Calculated properties

Task: estimate the LDA result for TiSiC2 [#156] ((0001) in-plane biaxial strain of +2%, no out-of-plane cell relaxation).
Answer: lowest zone-centre optic mode frequency (negative when imaginary) 210.0 1/cm

Task: estimate the PBEsol result for Ga2PAs [P3m1].
Answer: enthalpy of formation -0.34 eV atom⁻¹

Task: estimate the rev-vdW-DF2 result for TiSnTe4 [#156].
Answer: enthalpy of formation -0.36 eV atom⁻¹

Task: estimate the PET-OMAD-S+D3(BJ) (machine-learned potential) result for B6AlSb7 [#8].
Answer: volume 18.6 A^3/atom

Task: estimate the LDA result for InGa2AlP4 [#6] (+1% uniaxial deformation along [001]).
Answer: reciprocal of the direction-averaged inverse hole effective mass 0.235 m_0

Q: What does PBE give for InGaSb2 [#156]?
A: The volume is 33.3 A^3/atom.

Q: What does PBEsol give for NaVO2 [#12] (under biaxial strain of -0.5% in the (001) plane)?
A: The net magnetization is 0.00 Bohr magnetons per atom.

Task: estimate the PBE+D3(BJ) result for ZnPb3O4 [#99] (using the ZnSn3O4 cell parameters) (remark: doubtful).
Answer: reciprocal of the direction-averaged inverse hole effective mass 0.916 m_0